{"compound": "Fe3 Si2", "space_group": "R-3m", "system": "ε_biax = -2.25% in the (0001) plane", "method": "OFR2", "cell volume per atom [Å3/atom]": 11.8}
{"compound": "Cu1 I4 In1", "space_group": "C2/m", "method": "rev-vdW-DF2", "cell volume per atom [Å3/atom]": 33.4}